First-principles data

Q: What does r2SCAN meta-GGA give for Pb$_2$TiO$_4$ (space group P4$_2$/mbc, no. 135)?
A: The density is 7.68 g/cm³, the energy above competing phases is 20 meV/atom and the cohesive energy is 5.25 eV/atom.

Q: What does DD-RSH-CAM with spin-orbit coupling give for Li$_2$Cd$_3$Te$_4$ (space group P$\bar{4}$3m, no. 215)?
A: The calculated band gap is 2.3 eV.

Task: estimate the r2SCAN+rVV10 result for GaAsHBr (space group P3m1, no. 156).
Answer: formation energy -0.4 eV per atom

Q: What does HSE06 hybrid DFT give for HgGaAlSiAs$_4$ (space group P222, no. 16)?
A: The net magnetic moment is 0.0 μB per atom.